## vaterite lutetium orthoborate (C2/c, no. 15)
PBEsol, at the excited state's structure results
E_CBM − E(Ce³⁺ 5d): 1.31 eV